A two-dimensional (2D) nanosheet of Ge4SeSTe2 was studied in DFT (r2SCAN) (remark: doubtful: it includes the strain energy of another functional's geometry), where its alloy formation energy referenced to the corresponding Ge2SeTe and Ge2STe sheets equals -1.212 meV atom⁻¹.
A two-dimensional (2D) nanosheet of Ge8SeS3Te4 was studied in hybrid DFT (HSE06) (remark: doubtful: it includes the strain energy of another functional's geometry), where its alloy formation energy referenced to the corresponding Ge2SeTe and Ge2STe sheets equals -0.243 meV atom⁻¹.